We ran r²SCAN on PbZrP2O8 (P-3m1) (remark: doubtful) and found that its hole mass (harmonic mean over directions) is 4.834 m_e.
We ran PET-OMat-S (machine-learned potential) on Mn2SnS4 (Cmmm) and found that its lowest optical phonon at the zone centre (negative if imaginary) is 74.60 cm⁻¹.
We ran BEEF-vdW on FeCoAl2 (#225) (under 5 GPa pressure) (remark: without LO-TO splitting) and found that its highest zone-center phonon is 375 cm-1.
We ran BEEF-vdW on NbPt6Ga (#123) and found that its theoretical band gap is 0.00 eV.
We ran PBEsol on CaAu2O4 (#88) and found that its theoretical smallest direct gap is 1.736 eV.
We ran rigid-ion Morse (force field) on ringwoodite (Mg2SiO4) (uniaxially strained by -1.5% along [111]) and found that its energy relative to the unstrained cell is 1.843 meV/atom and its uniaxial stress, positive in tension is -4.060 GPa.
We ran PBEsol on Be2Zn2Te3Se (C2) and found that its static dielectric constant is 10.1.
When Ba2HFCl2 (#115) is calculated with SevenNet-l3i5+D3(BJ) (machine-learned potential) (remark: without LO-TO splitting), the highest zone-center phonon is 900 cm-1.
When anatase (TiO2) (uniaxially strained by -0.8% along [001]) is calculated with HSE06, the theoretical band gap is 3.67 eV. Measurements on unstrained TiO2 (anatase, I41/amd) find a band gap of 3.2 eV (bulk).
When ordered Hg0.5Zn0.5S (#8) is calculated with r2SCAN+rVV10, the formation energy is -0.63 eV/atom.
We ran PBEsol on LaCu4Ga (#65) and found that its density of states within about 0.2 eV of the Fermi level is 0.496 states/eV per atom, its shear modulus (Hill average) is 43.29 GPa, its Young's modulus (Hill average) is 114.9 GPa, its Drude plasma energy (mean over directions) is 4.892 eV, its resistivity times mean free path, ρλ (mean over directions) is 11.51 10⁻¹⁶ Ω m² and its Poisson's ratio (Hill average) is 0.327.
When Pd5In (P-6m2) is calculated with PBEsol, the theoretical band gap is 0.00 eV.
We ran r²SCAN on ordered Hg0.75Zn0.25Se (#160) (biaxially strained by +2% in the (11-20) plane) and found that its theoretical band gap is 0.00 eV.
When Na2YbCl4 (#139) is calculated with r²SCAN, the volume is 29.3 Å³/atom.
When GeMoO4 (#109) is calculated with r²SCAN, the density of states within about 0.4 eV of the Fermi level is 0.150 states/eV per atom, the spin polarisation near the Fermi level is 95.85 %, the highest zone-centre vibration of the computed cell is 753.1 cm⁻¹ and the largest spin moment on one atom is 1.275 μB.
When EuFCl (#129) is calculated with PBEsol+U, the largest spin moment on one atom is 6.747 μB.